Calculated properties

1. Si: the Si(001) surface with 1 Ge and 2 Si added, structure 7b0615: PBEsol total energy change from the initial state 0.44 eV